Computed values

CoAgCu₃ (I4mm), (001) plane strained biaxially by +1.6% / DFT (PBEsol) / lattice constant a: 2.650 Å / c lattice constant: 17.59 Å / calculated density: 9.608 g cm⁻³ / mean nearest-neighbour distance: 2.512 Å / shortest bond length from Ag to its first coordination sphere: 2.650 Å / first-shell Ag bond distance (max.): 2.715 Å
PbTi₂SnO₆ (P4/mmm), at 4.5 GPa / DFT (r2SCAN) / lattice constant a: 3.896 Å / c lattice constant: 7.792 Å / calculated density: 7.266 g cm⁻³ / mean nearest-neighbour distance: 2.106 Å / shortest bond length from O to its first coordination sphere: 1.938 Å / first-shell O bond distance (max.): 1.958 Å
ordered Ge₁.₅Si₁.₅N₄ (P6̄), uniaxial strain ∥ [0001]: -1% / DFT (PBE) / lattice constant a: 7.931 Å / c lattice constant: 2.996 Å / calculated density: 4.215 g cm⁻³ / mean nearest-neighbour distance: 1.778 Å / shortest bond length from Ge to its first coordination sphere: 1.838 Å / first-shell Ge bond distance (max.): 1.877 Å
tungsten triselenide (P4̄2₁m), (001) plane strained biaxially by +0.8% / PBE+D3(BJ) / lattice constant a: 11.89 Å / c lattice constant: 3.841 Å / calculated density: 5.143 g cm⁻³ / mean nearest-neighbour distance: 2.309 Å / shortest bond length from W to its first coordination sphere: 2.267 Å / first-shell W bond distance (max.): 2.438 Å
Ti₂IrPtSi₄ (Pm) / DFT-LDA / lattice constant a: 5.049 Å / b-axis length: 3.929 Å / c lattice constant: 5.580 Å / calculated density: 8.934 g cm⁻³ / mean nearest-neighbour distance: 2.498 Å / conventional-cell β: 91.67 degrees
Mo₃IrCuAl₃ (P3m1), (0001) plane strained biaxially by -1% / DFT (PBEsol) / lattice constant a: 4.202 Å / c lattice constant: 7.968 Å / calculated density: 8.512 g cm⁻³ / mean nearest-neighbour distance: 2.551 Å / shortest bond length from Al to its first coordination sphere: 2.501 Å / first-shell Al bond distance (max.): 3.120 Å
ordered Mo₀.₂₅W₀.₇₅S₂, nanosheet / DFT (PBEsol) / lattice constant a: 6.292 Å / mean nearest-neighbour distance: 2.397 Å / geometric thickness (center to center of the outermost atoms): 3.131 Å
Hf₂P₃I₃ (Pm), (001) plane strained biaxially by -0.8% / PBE+D3(BJ) / lattice constant a: 5.744 Å / b-axis length: 3.764 Å / c lattice constant: 9.190 Å / calculated density: 6.996 g cm⁻³ / mean nearest-neighbour distance: 2.620 Å / shortest bond length from Hf to its first coordination sphere: 2.519 Å
As2AlB3N6 (P3m1), at 4 GPa / PBE+D3(BJ) / lattice constant a: 2.652 Å / c lattice constant: 19.77 Å / calculated density: 4.046 g cm⁻³ / mean nearest-neighbour distance: 1.713 Å / shortest bond length from As to its first coordination sphere: 1.857 Å / first-shell As bond distance (max.): 2.012 Å
Sc2PCl (Fmmm), at 3 GPa / DFT (r2SCAN) / lattice constant a: 6.940 Å / b-axis length: 7.456 Å / c lattice constant: 12.02 Å / calculated density: 3.340 g cm⁻³ / mean nearest-neighbour distance: 2.592 Å / shortest bond length from Cl to its first coordination sphere: 2.528 Å
NbZrCN (R3m), at 10 GPa / DFT (PBE) / lattice constant a: 3.176 Å / c lattice constant: 15.62 Å / calculated density: 7.672 g cm⁻³ / mean nearest-neighbour distance: 2.226 Å / shortest bond length from N to its first coordination sphere: 2.248 Å / first-shell N bond distance (max.): 2.289 Å
cubic barium titanium oxide (Pm3̄m), uniaxial strain ∥ [111]: -3% / DFT (PBEsol) / lattice constant a: 3.951 Å / calculated density: 6.282 g cm⁻³ / mean nearest-neighbour distance: 2.133 Å / shortest bond length from O to its first coordination sphere: 1.976 Å / first-shell O bond distance (max.): 1.976 Å / strain averaged over the two transverse directions: 0.678 % [experiment: unstrained BaTiO3 (cubic perovskite, Pm-3m): a = 4.01 Å (just above 120 C), density 6 g/cm³]
8H-silicon carbide (P6₃mc), (0001) plane strained biaxially by -1% / DFT (PBEsol) / lattice constant a: 3.050 Å / c lattice constant: 20.19 Å / calculated density: 3.274 g cm⁻³ / mean nearest-neighbour distance: 1.872 Å / shortest bond length from Si to its first coordination sphere: 1.872 Å / first-shell Si bond distance (max.): 1.891 Å [experiment: unstrained SiC (6H, P63mc): density 3.22 g/cm³ (ceramic, hot pressed, 92% 6H with minor other polytypes, minimal porosity); unstrained SiC (8H1 (ccch stacking), P63mc): a = 3.079, c = 20.147 Å]
hexagonal lutetium(III) oxide, (0001) plane strained biaxially by -0.75% / DFT (PBEsol) / lattice constant a: 3.537 Å / c lattice constant: 5.766 Å / calculated density: 10.58 g cm⁻³ / mean nearest-neighbour distance: 2.205 Å / shortest bond length from Lu to its first coordination sphere: 2.133 Å / first-shell Lu bond distance (max.): 2.494 Å [experiment: unstrained Lu2O3 (cubic, Ia-3): density 9.481 g/cm³]
MnFePtNi₉ (Amm2) / DFT (PBEsol) / lattice constant a: 3.524 Å / b-axis length: 5.007 Å / c lattice constant: 15.04 Å / calculated density: 10.44 g cm⁻³ / mean nearest-neighbour distance: 2.456 Å
Cu₆InSn (P4/mmm), (001) plane strained biaxially by +0.5% / DFT (PBE) / lattice constant a: 3.889 Å / c lattice constant: 7.725 Å / calculated density: 8.739 g cm⁻³ / mean nearest-neighbour distance: 2.739 Å / shortest bond length from Sn to its first coordination sphere: 2.738 Å / first-shell Sn bond distance (max.): 2.750 Å
Sb4OSe4Te (Cm), -0.5% biaxial strain in the (100) plane / PBE+D3(BJ) / lattice constant a: 19.81 Å / b-axis length: 3.948 Å / c lattice constant: 6.773 Å / calculated density: 5.991 g cm⁻³ / mean nearest-neighbour distance: 2.637 Å / shortest bond length from Te to its first coordination sphere: 2.934 Å
Cd₂Sb₂Te₅ (P3̄m1), uniaxial strain ∥ [112̄0]: +1.5% / PBE+D3(BJ) / lattice constant a: 4.281 Å / calculated density: 6.929 g cm⁻³ / mean nearest-neighbour distance: 2.993 Å / shortest bond length from Cd to its first coordination sphere: 2.987 Å / first-shell Cd bond distance (max.): 3.022 Å
Ba₂TiSnO₆ (Fm3̄m) / DFT-LDA / lattice constant a: 8.049 Å / calculated density: 6.842 g cm⁻³ / mean nearest-neighbour distance: 2.148 Å
Mg₃Mn₂In (Fd3̄m) / DFT (PBE) / lattice constant a: 12.46 Å
ordered W₀.₅Mo₀.₅N (Imm2), uniaxial strain ∥ [100]: -0.5% / DFT (r2SCAN) / lattice constant a: 2.837 Å / b-axis length: 11.46 Å / c lattice constant: 4.956 Å / calculated density: 12.69 g cm⁻³ / mean nearest-neighbour distance: 2.165 Å / shortest bond length from Mo to its first coordination sphere: 2.166 Å
strontium hafnate (Cmcm), uniaxial strain ∥ [100]: -0.5% / DFT (PBE) / lattice constant a: 8.138 Å / b-axis length: 8.274 Å / c lattice constant: 8.231 Å / calculated density: 7.528 g cm⁻³ / mean nearest-neighbour distance: 2.192 Å / shortest bond length from O to its first coordination sphere: 2.082 Å [experiment: unstrained SrHfO3 (orthorhombic perovskite, Pnma): density 7.6 g/cm³]
TiMoN₂ (P4/mmm) / DFT (PBEsol) / lattice constant a: 3.001 Å / c lattice constant: 4.263 Å / calculated density: 7.432 g cm⁻³ / mean nearest-neighbour distance: 2.122 Å
NaGdGa6 (P4/mmm), -1.5% biaxial strain in the (110) plane / DFT (PBE) / lattice constant a: 4.288 Å / c lattice constant: 8.463 Å / calculated density: 6.389 g cm⁻³ / mean nearest-neighbour distance: 2.977 Å / shortest bond length from Ga to its first coordination sphere: 2.972 Å / first-shell Ga bond distance (max.): 3.072 Å
Fe₂Ni (I4/mmm), (001) plane strained biaxially by -0.8% / DFT (PBE) / lattice constant a: 2.469 Å / c lattice constant: 11.17 Å / calculated density: 8.314 g cm⁻³ / mean nearest-neighbour distance: 2.469 Å / shortest bond length from Fe to its first coordination sphere: 2.469 Å / first-shell Fe bond distance (max.): 2.613 Å
ordered In₀.₇₅Ga₀.₂₅P (Cm), (001) plane strained biaxially by +1.5% / DFT (PBE) / lattice constant a: 15.55 Å / b-axis length: 4.186 Å / c lattice constant: 7.116 Å / calculated density: 4.389 g cm⁻³ / mean nearest-neighbour distance: 2.498 Å / shortest bond length from P to its first coordination sphere: 2.433 Å
RuNbO₄ (Cmmm), (100) plane strained biaxially by +2.4% / DFT (PBEsol) / lattice constant a: 6.405 Å / b-axis length: 6.748 Å / c lattice constant: 3.157 Å / calculated density: 6.279 g cm⁻³ / mean nearest-neighbour distance: 2.006 Å / shortest bond length from Ru to its first coordination sphere: 1.994 Å
MgZn₂O₃ (Cmc2₁), (010) plane strained biaxially by +2% / DFT (PBE) / lattice constant a: 3.365 Å / b-axis length: 16.70 Å / c lattice constant: 5.363 Å / calculated density: 4.474 g cm⁻³ / mean nearest-neighbour distance: 2.005 Å / shortest bond length from O to its first coordination sphere: 1.997 Å
ordered InSe₀.₇₅S₀.₂₅ (P3m1) / PBE+D3(BJ) / lattice constant a: 3.995 Å / c lattice constant: 16.62 Å / calculated density: 5.266 g cm⁻³ / mean nearest-neighbour distance: 2.630 Å / shortest bond length from Se to its first coordination sphere: 2.650 Å / first-shell Se bond distance (max.): 2.653 Å
In₂Ga₂SSe₃ (P3m1), at 2 GPa / r²SCAN+D3(BJ) / lattice constant a: 3.795 Å / c lattice constant: 15.85 Å / calculated density: 5.361 g cm⁻³ / mean nearest-neighbour distance: 2.500 Å / shortest bond length from Se to its first coordination sphere: 2.461 Å / first-shell Se bond distance (max.): 2.588 Å
TaSiC₂ (P3m1) / DFT (PBEsol) / lattice constant a: 3.214 Å / c lattice constant: 10.88 Å / calculated density: 7.950 g cm⁻³ / mean nearest-neighbour distance: 1.960 Å
Nb₂WCN₂ (P3m1), uniaxial strain ∥ [0001]: -1.6% / DFT (PBE) / lattice constant a: 2.957 Å / c lattice constant: 8.502 Å / calculated density: 10.56 g cm⁻³ / mean nearest-neighbour distance: 2.198 Å / shortest bond length from Nb to its first coordination sphere: 2.205 Å / first-shell Nb bond distance (max.): 2.263 Å